Calculated properties

Rb2PdF3Cl (space group Amm2), on the lattice of K2PdF3Cl; LDA; computed smallest direct gap 1.395 eV
NiAg7 (space group Fm-3m); PBEsol; formation energy 0.10 eV per atom